Q: What does r²SCAN-D4/SMD//B3LYP-D4 give for the aqueous cleavage of the Si-N bond of Si(NH2)3-NHBH2 (a cluster model of SiBN) by HF2⁻ (3 further explicit waters, etchant at 1 mol/L, associative path) (remark: this method missed its lab check; probably overstates the barrier, as another protonated group would leave first; a lower path may exist; ωB97M-V's Si-N barriers are far below those from measured etch rates)?
A: The Gibbs energy barrier at 25 °C (largest rise from the reactants or any minimum reached first) is 92.5 kJ/mol and the log10 of the Eyring rate per bond in s⁻¹ (25 °C, 1 mol/L of etchant) is -3.4.

Q: What does LC-ωPBE-D3(BJ)/SMD//B3LYP-D4 give for the aqueous oxidation of the Si-Si bond of SiH2-SiH2 in the ring SiH2(SiH2)3 (a cluster model of amorphous silicon) by H2O2 (3 extra explicit waters, c(etchant) = 1 mol/L, oxidation in one step) (remark: this method missed its lab check)?
A: The Gibbs energy barrier at 25 °C (largest rise from the reactants or any minimum reached first) is 137.2 kJ/mol and the log10 of the Eyring rate per bond in s⁻¹ (25 °C, 1 mol/L of etchant) is -11.2.

Task: estimate the ωB97M-V/C-PCM//B3LYP-D4 result for the aqueous cleavage of the Si-N bond of SiF-NH at a corner of the cage Si4(NH)6, whose other corners bear H (a cluster model of silicon nitride) by water (3 further explicit waters, in pure water, associative path) (remark: this method missed its lab check; ωB97M-V's Si-N barriers are far below those from measured etch rates).
Answer: Gibbs energy barrier at 25 °C (largest rise from the reactants or any minimum reached first) 89.0 kJ/mol and log10 of the Eyring rate per bond in s⁻¹ (25 °C, in pure water) -2.8

Task: estimate the LC-ωPBE-D3(BJ)/SMD//B3LYP-D4 result for the aqueous Si(OH)3-OSiF3 + HF reaction (Si–O cleavage, SiO2 cluster model) (associative alternative to the lowest reaction path identified, at 1 M etchant with 3 more explicit waters) (remark: this method missed its lab check).
Answer: Gibbs energy barrier at 25 °C (largest rise from the reactants or any minimum reached first) 49.8 kJ/mol